Relaxed structures from a DFT study of these cases:
- N on O's site with added H near the interface of amorphous HfO2 on amorphous In3GaZn2O8
- N on O's site near the interface of amorphous HfO2 on amorphous In3GaZn2O8

They can include metastable forms and reference structures, such as a clean host or a free molecule. Learned potentials proposed many of the starting structures, and made any amorphous part.

A periodic cell (Ga10HHf40In30NO159Zn20, charge +4, net moment 2 μB), relaxed in r2SCAN:
261
Lattice="11 0 0 0 11 0 0 0 26.6804" pbc="T T T"
O 4.346 5.759 0.334
In 1.735 9.293 0.299
O 5.102 0.001 0.507
O 3.495 8.289 0.734
Ga 0.854 4.109 0.75
O 10.519 5.416 0.891
In 9.649 1.848 0.978
Zn 5.103 1.886 1.066
O 0.415 7.816 1.139
O 7.002 5.322 1.437
Zn 6.927 7.423 1.428
O 7.429 9.664 1.485
O 8.875 7.367 1.59
In 9.649 9.412 1.823
O 0.594 2.64 1.911
O 0.741 10.235 1.945
O 1.956 5.067 1.999
In 4.879 9.535 1.999
In 1.892 0.985 2.056
In 3.685 6.514 2.133
Zn 7.254 0.411 2.312
In 8.898 5.285 2.32
O 3.597 2.19 2.39
Ga 0.761 6.485 2.412
O 9.264 0.418 2.503
O 6.427 2.268 2.521
Zn 5.954 4.122 2.488
O 9.156 3.221 2.751
O 5.411 7.629 2.766
O 3.17 10.443 2.978
Zn 3.044 3.805 3.301
O 2.148 7.348 3.318
O 4.616 5.032 3.491
O 5.837 10.715 3.572
O 10.546 5.903 3.665
Zn 4.335 0.925 3.792
In 1.6 9.261 3.76
Zn 7.8 2.407 3.939
O 10.324 9.107 3.916
In 10.998 3.447 3.962
O 7.935 5.651 4.22
O 0.74 1.323 4.252
In 10.026 0.144 4.557
In 5.824 6.601 4.647
In 9.297 7.389 4.679
O 1.877 3.886 4.831
O 7.336 8.098 4.931
O 8.082 0.695 4.963
In 6.715 9.961 5.348
O 3.597 1.464 5.438
O 7.104 3.088 5.631
O 9.818 3.658 5.657
O 3.915 6.919 5.738
Ga 8.128 4.659 5.814
O 1.939 9.242 5.822
In 1.62 1.425 6.199
In 2.64 5.292 6.167
O 6.34 5.47 6.312
O 4.812 9.766 6.368
O 9.989 8.002 6.545
O 10.801 0.129 6.565
Ga 3.467 8.487 6.56
Zn 5.509 3.569 6.682
Ga 4.327 0.499 6.828
In 7.697 1.477 6.959
Zn 0.393 9.247 6.989
O 7.546 10.405 7.225
O 3.838 4.135 7.379
O 8.836 5.39 7.41
O 1.038 5.548 7.43
O 5.631 1.614 7.451
In 10.567 4.011 7.676
O 2.803 0.494 7.838
Ga 9.206 7.128 7.903
O 0.909 2.366 7.97
O 9.128 2.329 8.145
Zn 6.582 6.059 8.079
O 3.023 8.169 8.378
In 10.431 0.624 8.609
O 6.49 4.078 8.732
O 7.612 7.645 8.721
O 0.618 9.743 8.931
Zn 1.334 6.532 9.023
In 7.101 9.808 9.117
In 4.499 4.475 9.326
O 10.398 7.039 9.305
Zn 5.432 1.384 9.445
Zn 2.188 2.173 9.415
In 2.737 10.066 9.383
O 4.962 10.45 9.643
O 5.414 6.448 9.692
O 7.298 1.15 9.771
In 8.098 3.357 9.8
O 10.114 4.267 9.834
O 9.153 10.045 9.787
O 4.099 2.588 10.071
O 2.821 5.497 10.109
In 3.684 7.417 10.31
Ga 10.574 8.777 10.269
O 10.498 1.226 10.588
O 2.338 0.568 10.718
O 1.378 7.627 10.767
Ga 9.877 5.888 10.851
In 7.151 7.12 10.854
O 6.681 9.122 11.143
O 1.694 3.026 11.226
O 8.057 5.277 11.211
In 8.586 0.584 11.292
O 9.239 7.653 11.398
O 3.506 9.083 11.521
Ga 5.13 10.068 11.577
In 10.671 3.04 11.718
O 8.546 2.711 11.818
Zn 0.814 0.338 11.868
In 3.514 1.845 12.017
In 2.242 4.846 12.01
O 10.995 9.585 12.054
O 0.002 5.192 12.22
O 4.54 6.324 12.316
O 5.402 0.842 12.357
N 5.688 6.633 12.658
In 1.468 8.161 12.781
Zn 7.996 4.243 12.936
O 3.793 3.662 13.053
In 9.288 8.82 13.144
O 8.171 10.775 13.148
O 10.821 1.423 13.242
H 5.486 3.891 13.355
O 2.506 0.769 13.568
O 2.204 6.234 13.632
O 5.196 9.711 13.595
O 6.332 3.942 13.869
O 10.755 7.469 13.957
O 1.21 3.661 14.14
Zn 5.976 7.999 14.084
Hf 6.243 0.349 14.252
O 7.835 7.99 14.277
Zn 3.375 10.187 14.292
O 9.324 4.475 14.362
Hf 0.119 5.534 14.374
Zn 9.473 0.655 14.582
Ga 2.967 3.813 14.703
O 2.282 8.646 14.711
Hf 1.042 1.484 14.879
O 0.141 10.64 15.333
O 5.152 1.904 15.405
O 7.84 0.312 15.546
Zn 8.501 6.814 15.542
Hf 3.073 6.877 15.518
O 4.111 4.96 15.584
O 4.914 7.706 15.679
O 10.351 2.197 15.801
Hf 5.914 3.915 15.891
O 5.451 10.47 16.001
O 2.529 2.574 16.112
O 1.528 5.62 16.058
O 7.157 5.438 16.151
O 10.057 5.909 16.243
O 2.651 10.915 16.161
O 7.549 2.763 16.377
Hf 9.285 3.831 16.375
Hf 1.145 9.585 16.713
Hf 4.227 0.862 16.904
O 7.567 7.772 17.123
Hf 5.756 8.797 17.193
O 2.347 7.813 17.276
Hf 7.814 0.958 17.418
O 10.643 8.218 17.437
O 0.004 4.059 17.667
Hf 0.543 6.364 17.728
O 9.406 10.638 17.771
Hf 1.866 3.36 17.901
O 5.661 4.298 18.068
O 8.541 4.624 18.186
Hf 7.039 5.931 18.165
O 5.93 1.24 18.271
O 9.223 2.052 18.366
O 5.203 7.319 18.441
Hf 8.918 8.759 18.446
O 4.353 9.948 18.378
O 3.435 2.034 18.522
O 7.101 9.94 18.462
O 1.201 10.593 18.459
O 2.122 5.119 18.776
O 0.941 2.048 19.1
Hf 10.445 0.53 19.299
Hf 3.525 8.149 19.438
Hf 5.244 2.906 19.524
Hf 9.942 3.671 19.516
O 10.612 5.878 19.53
O 8.183 7.093 19.501
O 1.461 7.714 19.768
Hf 2.476 0.713 20.04
Hf 5.852 10.617 20.016
O 9.936 9.428 20.073
O 6.892 2.681 20.467
O 4.536 1.078 20.624
O 8.633 4.562 20.724
Hf 1.473 5.771 20.704
O 3.587 6.56 20.667
O 2.696 9.753 20.714
O 9.838 1.934 20.766
O 5.013 9.004 20.842
O 0.65 0.182 21.009
O 0.45 3.978 21.025
O 4.372 3.789 21.1
Hf 9.232 6.394 21.175
Hf 0.681 9.079 21.235
O 7.304 10.679 21.303
O 2.325 1.955 21.651
O 0.07 6.991 21.899
Hf 0.335 2.142 22.132
Hf 7.489 3.606 22.121
O 8.027 7.689 22.113
O 6.377 5.314 22.345
Hf 4.356 5.57 22.308
O 2.215 5.646 22.568
Hf 3.881 9.175 22.628
Hf 4.154 2.18 22.674
Hf 8.216 9.611 22.665
O 1.96 8.583 22.82
O 10.226 9.433 22.816
O 4.225 0.075 23.076
O 8.785 5.362 23.084
O 6.188 2.398 23.226
O 8.908 2.656 23.307
O 4.807 7.433 23.263
O 4.016 4.058 23.618
O 0.625 0.694 23.739
O 0.46 3.273 23.821
Hf 7.232 6.679 23.836
Hf 1.33 6.901 23.875
O 7.27 8.738 24.247
O 8.633 10.988 24.239
O 3.223 1.849 24.538
Hf 9.746 4.216 24.569
Hf 7.524 1.743 24.721
Hf 10.506 10.274 24.726
O 3.745 9.237 24.842
O 6.138 0.237 24.919
O 10.903 5.938 24.902
O 5.723 5.812 24.973
O 2.813 6.328 25.038
Hf 4.138 0.149 25.279
Hf 1.193 1.904 25.304
O 0.596 8.527 25.256
O 8.04 3.568 25.494
O 8.378 6.355 25.495
Hf 3.88 4.33 25.611
Hf 4.474 7.419 25.638
Hf 7.279 9.932 26.101
O 10.867 0.576 26.228
O 10.606 3.132 26.197
O 9.289 9.191 26.223
O 5.317 3.14 26.311
O 2.183 3.534 26.281
Zn 6.758 4.739 26.311
Hf 10.024 7.152 26.374
O 2.411 0.348 26.519
O 6.077 8.286 26.528
O 7.949 0.995 26.647

A periodic cell (Ga10HHf40In30NO159Zn20, charge +5, net moment 1 μB), relaxed in r2SCAN:
261
Lattice="11 0 0 0 11 0 0 0 26.6804" pbc="T T T"
O 4.312 5.757 0.339
In 1.717 9.292 0.297
O 5.084 10.997 0.508
Ga 0.837 4.108 0.748
O 3.472 8.284 0.739
O 10.503 5.413 0.892
In 9.631 1.847 0.971
Zn 5.072 1.882 1.056
O 0.394 7.814 1.139
O 6.971 5.315 1.434
Zn 6.905 7.42 1.43
O 7.42 9.656 1.481
O 8.854 7.357 1.595
In 9.632 9.406 1.816
O 0.558 2.643 1.901
O 0.721 10.236 1.94
O 1.929 5.049 2.026
In 4.856 9.527 1.997
In 1.865 0.991 2.057
In 3.661 6.506 2.143
Zn 7.233 0.412 2.29
In 8.867 5.277 2.311
O 3.564 2.201 2.376
Ga 0.736 6.48 2.409
O 9.242 0.417 2.49
O 6.379 2.257 2.534
Zn 5.915 4.115 2.476
O 9.12 3.217 2.752
O 5.39 7.621 2.769
O 3.155 10.451 2.974
Zn 3.018 3.795 3.328
O 2.12 7.341 3.322
O 4.589 5.022 3.503
O 5.826 10.705 3.561
O 10.525 5.882 3.662
In 1.586 9.262 3.743
Zn 4.343 0.941 3.756
Zn 7.76 2.408 3.938
In 10.967 3.474 3.945
O 10.306 9.108 3.91
O 0.729 1.342 4.211
O 7.909 5.645 4.22
In 10.015 0.162 4.522
In 5.814 6.585 4.645
In 9.273 7.388 4.658
O 1.855 3.839 4.887
O 7.316 8.088 4.937
O 8.066 0.693 4.957
In 6.704 9.956 5.333
O 3.612 1.518 5.401
O 7.081 3.09 5.643
O 9.804 3.669 5.658
O 3.906 6.912 5.73
Ga 8.109 4.659 5.816
O 1.938 9.245 5.804
In 1.619 1.538 6.135
In 2.644 5.285 6.186
O 6.322 5.475 6.336
O 4.792 9.798 6.351
O 10.804 0.166 6.514
O 9.975 8.002 6.521
Ga 3.47 8.494 6.52
Zn 5.499 3.583 6.721
Ga 4.321 0.54 6.781
In 7.679 1.463 6.942
Zn 0.36 9.272 6.913
O 7.511 10.395 7.226
O 3.834 4.161 7.44
O 8.82 5.401 7.412
O 5.621 1.618 7.474
O 1.057 5.549 7.465
In 10.549 4.037 7.667
O 2.804 0.588 7.811
O 0.887 2.395 7.944
Ga 9.217 7.138 7.895
O 9.095 2.329 8.141
Zn 6.591 6.064 8.104
O 3.069 8.188 8.358
In 10.432 0.642 8.548
O 7.615 7.65 8.725
O 6.477 4.112 8.766
O 0.606 9.768 8.851
Zn 1.373 6.575 9.022
In 7.085 9.815 9.133
Zn 2.225 2.17 9.342
O 10.417 7.025 9.287
In 2.697 10.098 9.267
In 4.501 4.505 9.39
Zn 5.408 1.333 9.458
O 4.902 10.386 9.712
O 7.273 1.072 9.778
In 8.066 3.323 9.789
O 10.053 4.274 9.828
O 5.447 6.479 9.821
O 9.16 10.015 9.756
O 4.107 2.586 10.051
O 2.882 5.581 10.207
Ga 10.621 8.784 10.229
In 3.723 7.523 10.315
O 10.526 1.215 10.531
O 2.371 0.516 10.709
O 1.435 7.767 10.67
Ga 9.853 5.884 10.844
In 7.227 7.16 10.843
O 1.715 3.035 11.157
O 6.645 9.096 11.214
In 8.634 0.533 11.258
O 8.013 5.288 11.318
O 9.283 7.658 11.347
In 10.685 3.039 11.635
Ga 5.118 10.103 11.659
Zn 0.822 0.338 11.829
O 8.565 2.666 11.762
O 3.608 8.942 11.812
In 3.493 1.872 11.981
In 2.192 4.842 12.031
O 0.03 9.585 12.024
O 10.997 5.215 12.188
O 5.401 0.916 12.319
N 5.454 5.29 12.562
In 1.543 8.218 12.741
O 5.058 6.364 12.778
Zn 7.994 4.094 12.966
O 3.823 3.701 13.062
In 9.299 8.783 13.11
O 8.319 10.689 13.105
O 10.867 1.476 13.183
H 5.716 3.262 13.398
O 2.531 0.845 13.573
O 2.314 6.33 13.559
O 5.23 9.937 13.704
O 6.51 3.103 13.948
O 10.781 7.498 13.922
O 7.75 7.642 13.915
O 1.24 3.77 14.018
Zn 6.052 8.293 14.141
Hf 6.192 0.688 14.322
Zn 3.357 10.245 14.303
O 9.277 4.528 14.351
Hf 0.092 5.571 14.352
Zn 9.511 0.661 14.466
Ga 2.95 3.876 14.718
O 2.254 8.7 14.749
Hf 1.036 1.534 14.858
O 0.172 10.703 15.325
O 7.868 0.482 15.423
Zn 8.411 6.705 15.411
O 4.147 5.007 15.542
Hf 3.091 6.941 15.499
O 4.976 1.922 15.578
O 4.931 7.808 15.633
O 10.334 2.263 15.721
Hf 5.851 3.849 16.015
O 1.51 5.701 15.981
O 2.364 2.698 16.096
O 7.079 5.391 16.095
O 5.666 10.56 16.124
O 10.02 5.915 16.218
O 2.695 10.925 16.167
Hf 9.257 3.833 16.366
O 7.509 2.762 16.471
Hf 1.155 9.593 16.685
O 7.587 7.755 17.027
Hf 4.255 0.714 17.067
Hf 5.786 8.791 17.212
O 2.397 7.83 17.291
Hf 7.801 0.912 17.384
O 10.676 8.216 17.401
O 10.982 4.061 17.651
Hf 0.532 6.352 17.703
O 9.391 10.609 17.716
Hf 1.84 3.341 17.933
O 5.632 4.267 18.062
Hf 7.027 5.941 18.136
O 8.511 4.626 18.171
O 9.209 2.016 18.338
O 5.974 1.202 18.375
O 5.223 7.29 18.424
Hf 8.941 8.727 18.414
O 4.359 9.934 18.369
O 1.199 10.596 18.438
O 3.425 2.013 18.526
O 7.119 9.873 18.512
O 2.096 5.134 18.744
O 0.913 2.027 19.111
Hf 10.427 0.508 19.279
Hf 3.503 8.125 19.428
Hf 9.907 3.655 19.505
O 10.584 5.886 19.506
O 8.156 7.086 19.46
Hf 5.236 2.88 19.565
O 1.448 7.706 19.76
O 9.933 9.413 20.037
Hf 2.448 0.707 20.072
Hf 5.878 10.61 20.057
O 6.885 2.697 20.492
O 4.521 1.067 20.64
O 3.574 6.542 20.646
O 9.813 1.919 20.743
O 8.612 4.559 20.714
Hf 1.446 5.764 20.692
O 2.68 9.739 20.699
O 5 8.999 20.837
O 0.621 0.167 21.004
O 0.423 3.971 20.995
O 4.341 3.777 21.106
Hf 9.209 6.391 21.159
Hf 0.665 9.065 21.231
O 7.307 10.704 21.346
O 2.295 1.949 21.668
O 0.045 6.983 21.882
Hf 0.293 2.135 22.134
Hf 7.484 3.615 22.144
O 8.002 7.681 22.097
Hf 4.332 5.566 22.309
O 6.352 5.308 22.353
O 2.192 5.644 22.552
Hf 3.865 9.167 22.628
Hf 4.135 2.176 22.689
Hf 8.204 9.594 22.681
O 1.944 8.575 22.811
O 10.212 9.42 22.81
O 4.205 0.068 23.078
O 8.77 5.354 23.071
O 6.175 2.396 23.229
O 8.916 2.64 23.298
O 4.786 7.426 23.255
O 3.997 4.058 23.621
O 0.601 0.693 23.733
O 0.452 3.277 23.811
Hf 7.212 6.667 23.835
Hf 1.315 6.895 23.873
O 8.62 10.97 24.249
O 7.255 8.719 24.252
O 3.21 1.845 24.545
Hf 9.736 4.213 24.566
Hf 7.513 1.727 24.715
Hf 10.497 10.267 24.727
O 3.725 9.227 24.841
O 6.123 0.227 24.917
O 10.888 5.934 24.899
O 5.705 5.814 24.981
O 2.798 6.321 25.029
Hf 4.121 0.138 25.282
Hf 1.176 1.902 25.299
O 0.585 8.521 25.252
O 8.015 3.564 25.465
O 8.366 6.339 25.489
Hf 3.859 4.327 25.614
Hf 4.453 7.414 25.647
Hf 7.264 9.923 26.101
O 10.85 0.573 26.222
O 10.584 3.13 26.186
O 9.276 9.181 26.221
O 5.299 3.146 26.317
O 2.16 3.533 26.28
Zn 6.743 4.727 26.307
Hf 10.007 7.145 26.371
O 2.391 0.343 26.513
O 6.055 8.287 26.533
O 7.925 0.996 26.648

A periodic cell (Ga10HHf40In30NO159Zn20, charge +6), relaxed in r2SCAN:
261
Lattice="11 0 0 0 11 0 0 0 26.6804" pbc="T T T"
O 7.934 0.961 0.006
In 1.745 9.269 0.32
O 4.338 5.721 0.368
O 5.099 10.977 0.54
Ga 0.845 4.102 0.771
O 3.501 8.257 0.77
O 10.508 5.397 0.907
In 9.638 1.84 0.994
Zn 5.084 1.873 1.077
O 0.439 7.779 1.158
O 6.972 5.317 1.473
Zn 6.927 7.419 1.458
O 7.426 9.627 1.498
O 8.881 7.354 1.596
In 9.64 9.406 1.84
O 0.577 2.634 1.921
O 1.945 5.04 2.044
In 4.869 9.513 2.033
O 0.734 10.205 1.956
In 1.864 0.967 2.092
In 3.683 6.487 2.169
Zn 7.239 0.398 2.273
In 8.881 5.283 2.323
O 3.575 2.168 2.385
Ga 0.759 6.468 2.445
O 9.248 0.411 2.519
O 6.386 2.248 2.545
Zn 5.939 4.112 2.536
O 9.129 3.216 2.737
O 5.409 7.609 2.796
O 3.168 10.43 2.998
Zn 3.022 3.77 3.3
O 2.147 7.31 3.375
O 4.585 5.004 3.55
O 5.854 10.695 3.581
O 10.54 5.874 3.687
Zn 4.366 0.924 3.765
In 1.596 9.241 3.759
Zn 7.804 2.356 3.914
In 10.961 3.454 3.933
O 10.321 9.097 3.922
O 0.75 1.305 4.203
O 7.927 5.678 4.216
In 10.041 0.14 4.559
In 5.834 6.614 4.671
In 9.305 7.389 4.703
O 1.853 3.769 4.867
O 8.106 0.695 4.992
O 7.344 8.096 5.005
O 3.669 1.497 5.423
In 6.731 9.973 5.358
O 7.092 3.083 5.576
O 9.791 3.66 5.64
Ga 8.111 4.657 5.782
O 3.929 6.925 5.769
O 1.951 9.267 5.814
In 1.672 1.606 6.098
In 2.632 5.297 6.083
O 6.324 5.435 6.311
O 4.82 9.778 6.415
O 10.865 0.216 6.547
Zn 5.428 3.524 6.464
O 10.009 8.1 6.542
Ga 3.465 8.509 6.537
Ga 4.346 0.521 6.83
In 7.701 1.521 6.962
Zn 0.419 9.342 6.975
O 3.8 4.046 7.247
O 0.965 5.644 7.233
O 7.526 10.449 7.239
O 5.637 1.658 7.446
O 8.847 5.472 7.359
In 10.562 4.088 7.628
O 2.808 0.588 7.837
O 0.94 2.473 7.926
Ga 9.282 7.183 7.891
O 9.145 2.4 8.121
Zn 6.727 6.03 8.056
O 2.952 8.216 8.367
In 10.498 0.761 8.542
O 6.563 4.118 8.741
O 7.682 7.655 8.74
Zn 1.421 6.695 8.755
O 0.616 9.803 8.954
In 7.046 9.801 9.091
Zn 2.35 2.193 9.2
In 4.557 4.498 9.152
O 10.522 7.145 9.3
Zn 5.477 1.465 9.437
In 2.751 10.143 9.375
O 4.984 10.533 9.608
O 2.852 5.536 9.678
O 5.471 6.461 9.689
O 9.078 10.152 9.725
O 7.321 1.275 9.801
In 8.135 3.377 9.825
O 10.105 4.363 9.812
O 4.098 2.658 10.01
Ga 10.386 8.889 10.148
In 3.765 7.442 10.227
O 10.534 1.327 10.527
O 2.31 0.698 10.688
Ga 9.785 5.912 10.841
In 7.134 7.122 10.849
O 1.642 7.257 10.954
O 6.593 9.094 11.125
In 8.621 0.637 11.265
O 9.2 7.687 11.318
O 1.861 3.261 11.435
O 7.97 5.279 11.353
O 3.46 9.181 11.361
In 2.02 5.28 11.622
Ga 5.106 10.173 11.552
Zn 0.758 0.333 11.733
O 8.683 2.723 11.82
In 10.785 3.056 11.79
In 3.479 1.953 11.939
O 10.994 9.557 11.868
O 4.424 4.815 12.117
O 10.894 5.243 12.209
O 5.35 0.996 12.254
O 5.044 6.814 12.501
In 1.496 8.312 12.671
N 5.045 5.589 12.853
Zn 7.886 3.986 13.03
In 9.256 8.811 13.111
O 8.332 10.753 13.101
O 10.963 1.375 13.201
O 5.241 9.928 13.51
O 2.236 6.172 13.632
O 2.727 1.105 13.72
O 10.815 7.573 13.911
O 7.741 7.726 14.001
Zn 5.935 8.213 13.973
O 6.587 2.892 14.07
O 1.058 3.682 14.138
Hf 6.153 0.736 14.27
O 9.255 4.527 14.346
Hf 0.034 5.604 14.28
H 4.618 5.116 14.391
O 2.495 8.819 14.372
Zn 3.475 10.436 14.35
Zn 9.441 0.652 14.547
Hf 1.061 1.475 14.922
Ga 2.469 4.192 15.12
O 4.221 4.794 15.239
O 0.062 10.64 15.282
Zn 8.367 6.694 15.443
Hf 2.951 7.203 15.382
O 7.726 0.331 15.506
O 4.883 7.656 15.571
O 4.967 1.817 15.698
O 10.263 2.163 15.745
Hf 6.006 3.6 15.89
O 1.634 5.638 16.009
O 5.296 10.382 15.968
O 7.112 5.286 16.076
O 10.081 5.915 16.179
O 2.416 0.009 16.25
O 2.292 2.749 16.27
Hf 9.304 3.827 16.345
O 7.61 2.678 16.587
Hf 0.768 9.718 16.921
O 2.028 7.995 17.003
Hf 4.129 0.614 17.107
O 7.528 7.685 17.056
Hf 5.742 8.728 17.133
Hf 7.853 0.836 17.445
O 10.504 8.131 17.523
O 10.992 4.021 17.665
Hf 0.505 6.334 17.715
O 9.535 10.533 17.755
Hf 1.827 3.296 18.135
O 5.629 4.202 18.051
Hf 6.995 5.82 18.105
O 8.546 4.599 18.156
O 5.956 1.135 18.356
O 5.116 7.288 18.368
O 4.343 9.893 18.393
O 7.104 9.875 18.419
O 9.191 1.92 18.495
Hf 8.833 8.66 18.529
O 3.381 1.932 18.621
O 1.138 10.59 18.663
O 2.092 5.162 18.763
O 0.84 2.002 19.256
Hf 10.359 0.469 19.486
Hf 9.904 3.619 19.542
O 10.587 5.909 19.508
O 8.077 7.011 19.494
Hf 5.249 2.842 19.566
Hf 3.603 8.135 19.572
O 1.527 7.728 19.761
Hf 5.879 10.614 20.048
O 9.873 9.364 20.144
Hf 2.429 0.685 20.188
O 6.89 2.643 20.505
O 4.539 1.027 20.689
O 8.598 4.541 20.705
Hf 1.463 5.783 20.717
O 3.622 6.508 20.693
O 2.706 9.745 20.81
O 9.781 1.948 20.887
O 5.03 8.985 20.881
O 0.438 3.993 20.994
O 4.367 3.749 21.117
O 0.598 0.147 21.152
Hf 9.21 6.364 21.184
Hf 0.678 9.038 21.29
O 7.371 10.647 21.266
O 2.305 1.958 21.738
O 0.065 6.982 21.881
O 8.018 7.662 22.115
Hf 0.306 2.161 22.223
Hf 7.516 3.571 22.155
Hf 4.367 5.534 22.35
O 6.384 5.267 22.385
O 2.211 5.632 22.572
Hf 4.165 2.16 22.73
Hf 3.877 9.156 22.711
Hf 8.235 9.579 22.687
O 1.958 8.548 22.86
O 10.23 9.384 22.87
O 4.217 0.058 23.128
O 8.805 5.334 23.069
O 6.199 2.376 23.252
O 4.811 7.406 23.287
O 8.917 2.647 23.378
O 4.012 4.034 23.646
O 0.603 0.705 23.788
O 0.464 3.302 23.864
Hf 7.238 6.644 23.86
Hf 1.343 6.862 23.916
O 7.286 8.702 24.259
O 8.627 10.964 24.261
O 3.233 1.842 24.59
Hf 9.72 4.229 24.636
Hf 7.518 1.724 24.769
Hf 10.502 10.26 24.772
O 6.135 0.208 24.945
O 10.918 5.923 24.939
O 3.743 9.208 24.883
O 5.729 5.788 25.003
O 2.826 6.289 25.057
Hf 4.135 0.132 25.327
O 0.603 8.511 25.286
Hf 1.189 1.891 25.354
O 8.414 6.284 25.488
O 8.03 3.542 25.556
Hf 3.876 4.292 25.642
Hf 4.479 7.382 25.682
Hf 7.277 9.899 26.113
O 10.599 3.114 26.217
O 9.289 9.17 26.242
O 10.858 0.56 26.271
O 5.325 3.103 26.313
O 2.178 3.52 26.32
Zn 6.738 4.711 26.355
Hf 10.037 7.142 26.4
O 2.4 0.327 26.543
O 6.089 8.251 26.535
